Computed values

- Sc₁₀GeN₉ in P4mm, NSP calculation: r²SCAN calculated band gap 0.00 eV
- Nb₃V₉Au₆C₈ in P31m, (0001) surface: r²SCAN E_ad (intact H₂O, r2SCAN) -0.27 eV
- Cu₂Si₂O₅ in Aea2: r2SCAN+U+rVV10, for its lowest face surface energy γ 0.24 J/m², surface ionization energy 5.46 eV
- GeB₄O₇ in Pmn2₁: HSE calculated direct gap E_g^dir 6.75 eV, calculated E_g (with SOC) 6.43 eV, density ρ 3.74 g/cm³, energy relative to competing phases 39 meV atom⁻¹
- Sc₉Hf₁₁C₄N₁₆ in C2/m: r²SCAN density ρ 9.40 g/cm³, energy relative to competing phases 22 meV atom⁻¹, cohesive energy (E_coh) 7.25 eV per atom, density of states at the Fermi level 0.16 per eV per atom
- Sc₃₂N₃₁ in Pm3̄m, NSP calculation: r²SCAN formation enthalpy -2.15 eV per atom
- Ga₁₇Sn₆SbO₄₀ in P1: r2SCANh formation enthalpy -1.94 eV per atom
- Tl₂LaP₂S₇ in C2/m: HSE calculated band gap 3.06 eV
- Bi2Hf31Ti11O88 in P1: r²SCAN density ρ 8.98 g/cm³, energy relative to competing phases 42 meV atom⁻¹, cohesive energy (E_coh) 7.33 eV per atom
- Li2Mo3S4 in R-3: r²SCAN average volume per atom 16.6 Å³/atom
- Ba8SnO6 in I4/mmm: HSE calculated band gap 0.14 eV
- SrGeN2 in Pbca: r²SCAN magnetic moment 0.00 μB per atom
- Pt₂BP₇F₂₄ in Pm, (100) surface: r2SCAN+rVV10 specific surface energy 0.09 J/m²
- Sc7Co8Sn7 in R3: r²SCAN formation enthalpy -0.37 eV per atom
- HfZr₄N₄ in I4/m, single copper impurity atom: r²SCAN enthalpy of solution of Cu 2.26 eV, enthalpy of solution of Cu at saturation 2.67 eV, relaxation volume of the Cu solute 12.2 Å^3, heat of solution at saturation minus that from the element 0.41 eV
- SrCuIn in Pnma: r²SCAN bulk elastic modulus 45 GPa
- Co₃GeSi₅ in P3m1: r²SCAN G 71 GPa, Young's modulus E 189 GPa
- SnNb₂S₄ in R3̄m, (0001) surface: r2SCAN+rVV10 work function Φ 6.03 eV
- Li₈TaO₆ in P1̄, (100) surface: r²SCAN ionization energy 3.20 eV
- NaFe₂SbO₄(SO₄)₂ in P1̄: HSE calculated direct gap E_g^dir 3.79 eV, calculated E_g (with SOC) 3.79 eV
- La8BiGa15O36 in Cm: r2SCANh magnetic moment 0.00 μB per atom
- Li₃NbO₄ (trilithium niobate) in I4̄2m: r²SCAN self-trapping energy E_ST for electrons 0.95 eV, electron polaron level depth (E_CBM − ε_pol) 2.07 eV, depth of the small electron polaron state localised on niobium 2.07 eV
- MoPtSi in Pnma: r²SCAN density ρ 12.24 g/cm³, cohesive energy (E_coh) 5.83 eV per atom, density of states at the Fermi level 0.413 per eV per atom
- Zn₉In(CN₂)₁₀ in P1, (11̄0) surface: r²SCAN specific surface energy 0.44 J/m²